- TiPdGe (space group P-62m): PBEsol electronic density of states near the Fermi level (within about 0.2 eV) 0.491 states/eV per atom